DFT results

According to RPBE-D3//r2SCAN+rVV10, Ta(NMe2)5 adsorbed on bare AlN(10-10) (coverage 0.59 per nm², reacted: split into TaC8H24N4 (on Al and N) and C2H6N (on Al), 1 Ta-N bond opened) (remark: not checked against measurements; other products may be lower) has a reactive chemisorption energy, gas-phase reference (negative = exothermic) of -4.85 eV. At the r2SCAN+rVV10 level, ZrCp(NMe2)3 adsorbed on Si(100)-(2×1), with one OH and one H on each dimer, and every OH on the same side of the row (coverage 0.85 per nm², reacted: ZrC11H24N3 (with H from the surface, on O)) (remark: not checked against measurements; other products may be lower) shows a reactive chemisorption energy, gas-phase reference (negative = exothermic) of -2.55 eV. According to r2SCAN+rVV10, clean Si-Co-Si trilayer-terminated CoSi2(111) with adsorbed HfCl4 (coverage 0.91 per nm², reacted: split into HfCl3 (on Co and Si) and Cl (on Co and Si), 1 Hf-Cl bond opened) (remark: not checked against measurements; other products may be lower) has a reactive chemisorption energy, gas-phase reference (negative = exothermic) of -1.61 eV. At the rev-vdW-DF2//r2SCAN+rVV10 level, the MoO2Cl2 adsorption complex on Si0.5Ge0.5(100)-(2x1) at an hydrogen coverage of one atom per dimer atom (coverage 0.82 per nm², reacted: split into MoOHCl2 (with H from the surface, on Ge) and O (on Si), 1 Mo-O bond opened) (remark: not checked against measurements; one random arrangement of the alloy; other products may be lower) shows a reactive chemisorption energy, gas-phase reference (negative = exothermic) of -0.93 eV. At the HSE06-D3//r2SCAN+rVV10 level, Zr(NMe2)4 adsorbed on α-quartz SiO2(0001) with 9.7 geminal silanols per nm² (coverage 0.70 per nm², reacted: ZrC8H25N4 (with H from the surface, on O)) (remark: the same calculation in r2SCAN+rVV10 missed its lab check; other products may be lower) shows a reactive chemisorption energy, gas-phase reference (negative = exothermic) of -2.05 eV. At the ωB97M-V//r2SCAN+rVV10 level, XeF2 on am-InGaZnO4 with a surface OH concentration of 6.9×10¹⁴ cm⁻² (coverage 0.86 per nm², reacted: split into Xe (unbound), F (on Ga and Zn) and F (on Ga), 2 Xe-F bonds opened) (remark: not checked against measurements; one small patch, and a learned potential made the glass; the surface is metastable, as it has a lower form; other products may be lower) shows a reactive chemisorption energy, gas-phase reference (negative = exothermic) of -1.08 eV. At the r2SCAN+rVV10 level, XeF2 adsorbed on TiN(111), with a full layer of O in the places of the next N, and H on one O in three (coverage 1.08 per nm², reacted: split into Xe (unbound) and 2 × F (on Ti), 2 Xe-F bonds opened) (remark: not checked against measurements; an idealized termination) shows a reactive chemisorption energy, gas-phase reference (negative = exothermic) of -6.87 eV. According to RPBE-D3//r2SCAN+rVV10, C2H4 adsorbed on amorphous Si3N4 with 4.3 NH2 and 4.3 NH per nm² (coverage 0.86 per nm², reacted: 1 of its C on 1 Si, 1 of its C on 1 N, inserted into a surface bond, and in the surface 1 Si-N bond opened) (remark: not checked against measurements; one small patch, and a learned potential made the glass; the surface is metastable, as it has a lower form; other products may be lower) has a reactive chemisorption energy, gas-phase reference (negative = exothermic) of -0.35 eV. According to rev-vdW-DF2, ClF3/RuAl(110), clean surface (coverage 1.00 per nm², reacted: split into Cl (on Al and Ru), F (on Al and Ru) and 2 × F (on Al), 3 Cl-F bonds opened) (remark: the same calculation in r2SCAN+rVV10 missed its lab check) has a reactive chemisorption energy, gas-phase reference (negative = exothermic) of -10.67 eV. At the HSE06-D3//r2SCAN+rVV10 level, AlMe3 adsorbed on fluorinated anatase TiO2(001), with 4.7 terminal F per nm² (coverage 0.78 per nm², reacted: split into AlCH3 (on F and O) and C2H6 (unbound), 2 Al-C bonds opened and 1 C-C bond formed) (remark: not checked against measurements; electrons probably enter the slab's conduction band, so it's sensitive to the cell and method; the real surface's reconstruction is left out; counts from the monomer, though the vapour can be largely dimers; other products may be lower) shows a reactive chemisorption energy, gas-phase reference (negative = exothermic) of -2.49 eV. At the ωB97M-V//r2SCAN+rVV10 level, clean p(2×2) Ge(100) with tilted (buckled) surface dimers and adsorbed WOCl4 (coverage 0.78 per nm², reacted: split into WOCl3 (on Ge) and Cl (on Ge), 1 W-Cl bond opened) (remark: the same calculation in r2SCAN+rVV10 missed its lab check; other products may be lower) shows a reactive chemisorption energy, gas-phase reference (negative = exothermic) of -3.03 eV. At the rev-vdW-DF2 level, F2/W(110), clean surface (coverage 0.88 per nm², reacted: split into 2 × F (on W), 1 F-F bond opened) (remark: the same calculation in r2SCAN+rVV10 missed its lab check) shows a reactive chemisorption energy, gas-phase reference (negative = exothermic) of -7.86 eV. At the r2SCAN+rVV10 level, acetic acid adsorbed on Ir(111), with a quarter layer of O in fcc hollows (2×2) (coverage 0.98 per nm², reacted: split into C2H3O (on Ir and O) and OH (on Ir), 1 C-O bond opened) (remark: not checked against measurements; other products may be lower) shows a reactive chemisorption energy, gas-phase reference (negative = exothermic) of -1.47 eV. At the r2SCAN+rVV10 level, acetic acid adsorbed on bare monoclinic HfO2(001) (coverage 0.95 per nm², reacted: split into C2H3O (on Hf and O) and OH (on Hf), 1 C-O bond opened) (remark: the surface is metastable, as it has a lower form; other products may be lower) shows a reactive chemisorption energy, gas-phase reference (negative = exothermic) of -3.71 eV. According to RPBE-D3//r2SCAN+rVV10, SiH3(NMe2) adsorbed on bare rutile SnO2(110) (coverage 0.78 per nm², reacted: split into SiC2H8N (on O) and H (on O), 1 Si-H bond opened) (remark: not checked against measurements; electrons probably enter the slab's conduction band, so it's sensitive to the cell and method; depends on the slab's thickness; other products may be lower) has a reactive chemisorption energy, gas-phase reference (negative = exothermic) of -3.42 eV. At the rev-vdW-DF2 level, BuPO3H2 adsorbed on bare β-Mo2N(001) (coverage 0.69 per nm², reacted: split into C4H10PO2 (on Mo) and OH (on Mo), 1 P-O bond opened) (remark: the same calculation in r2SCAN+rVV10 missed its lab check; the surface is metastable, as it has a lower form; other products may be lower) shows a reactive chemisorption energy, gas-phase reference (negative = exothermic) of -2.91 eV. At the ωB97M-V//r2SCAN+rVV10 level, acetic acid adsorbed on bare bixbyite In2O3(111) (coverage 0.56 per nm², reacted: split into C2H3O2 (on In) and H (on O), 1 O-H bond opened) (remark: other products may be lower) shows a reactive chemisorption energy, gas-phase reference (negative = exothermic) of -2.82 eV. According to r2SCAN+rVV10, HCl on GaAs(110) with full OH coverage of the top Ga atoms and full H coverage of the top As atoms (one per atom) (coverage 0.74 per nm², reacted: split into Cl (on Ga) and OH2 (with OH from the surface, unbound), 1 Cl-H bond opened) (remark: not checked against measurements; the surface is metastable, as it has a lower form) has a reactive chemisorption energy, gas-phase reference (negative = exothermic) of -1.35 eV. According to ωB97M-V//r2SCAN+rVV10, F2 adsorbed on hydroxylated m-ZrO2(-111), 4.5 bridging OH nm⁻² (coverage 0.75 per nm², reacted: split into 2 × F (on Zr), 1 F-F bond opened) (remark: not checked against measurements) has a reactive chemisorption energy, gas-phase reference (negative = exothermic) of -4.37 eV. According to vdW-DF2, HF adsorbed on bare IrO2(110) (coverage 0.83 per nm², reacted: split into F (on Ir) and H (on O), 1 F-H bond opened) (remark: the same calculation in r2SCAN+rVV10 missed its lab check; the thin slab distorts) has a reactive chemisorption energy, gas-phase reference (negative = exothermic) of -1.97 eV. According to rev-vdW-DF2//r2SCAN+rVV10, adsorption structure of XeF2 on bare, non-hydroxylated α-Al2O3(0001) (coverage 0.73 per nm², reacted: split into Xe (on Al) and 2 × F (on Al), 2 Xe-F bonds opened) (remark: not checked against measurements; other products may be lower) has a reactive chemisorption energy, gas-phase reference (negative = exothermic) of -3.97 eV. According to rev-vdW-DF2//r2SCAN+rVV10, HF-adsorbed hydroxylated bixbyite Y2O3 (111) surface, 3.1 bridging OH groups/nm² (coverage 0.52 per nm², reacted: split into F (on Y) and H (on O), 1 F-H bond opened) (remark: not checked against measurements; other products may be lower) has a reactive chemisorption energy, gas-phase reference (negative = exothermic) of -2.14 eV. According to rev-vdW-DF2//r2SCAN+rVV10, aniline adsorbed on GaN(0001), with OH on three in four of the top Ga atoms and H2O on the rest (coverage 0.95 per nm², reacted: C6H8N (with H from the surface, unbound)) (remark: not checked against measurements; the slab has an unscreened polarization field; the surface is metastable, as it has a lower form; other products may be lower) has a reactive chemisorption energy, gas-phase reference (negative = exothermic) of -0.86 eV. According to r2SCAN+rVV10, SiCl4/NiAl(110), clean surface (coverage 1.08 per nm², reacted: split into SiCl3 (on Al and Ni) and Cl (on Al and Ni), 1 Si-Cl bond opened) (remark: this method missed its lab check; other products may be lower) has a reactive chemisorption energy, gas-phase reference (negative = exothermic) of -1.56 eV.